K3CeP2O8 [P2_1/m, #11] by r²SCAN+U → 3p orbital population per K atom (occupied states) 6.0, normalized first moment of the occupied K 3p projected density of states about the VBM -13.72 eV, 5d orbital population per Ce atom (occupied states) 1.1, normalized first moment of the occupied Ce 5d projected density of states about the VBM -5.49 eV, 4f orbital population per Ce atom (occupied states) 1.2, normalized first moment of the occupied Ce 4f projected density of states about the VBM -0.26 eV
MoVTiO6 [P4_2nm, #102] by r²SCAN+U → 2p orbital population per O atom (occupied states) 4.9, normalized first moment of the occupied O 2p projected density of states about the VBM -4.32 eV
Ti2Rb2O5 [C2/m, #12] by DFT (r2SCAN) → 4p orbital population per Rb atom (occupied states) 6.0, normalized first moment of the occupied Rb 4p projected density of states about the VBM -8.99 eV, 3d orbital population per Ti atom (occupied states) 2.1, normalized first moment of the occupied Ti 3d projected density of states about the VBM -2.24 eV, 2p orbital population per O atom (occupied states) 5.0, normalized first moment of the occupied O 2p projected density of states about the VBM -1.53 eV
6H-perovskite Ir2SmBa3O9 by DFT (r2SCAN) → 5p orbital population per Ba atom (occupied states) 5.9, mean energy of the filled barium 5p states measured from the Fermi level -12.28 eV, 5d orbital population per Sm atom (occupied states) 1.4, mean energy of the filled samarium 5d states measured from the Fermi level -3.72 eV, 5d orbital population per Ir atom (occupied states) 6.5, mean energy of the filled iridium 5d states measured from the Fermi level -4.24 eV